Calculated properties

FeRhIr3 [P-1]; r2SCAN; average volume per atom 13.8 Å^3/atom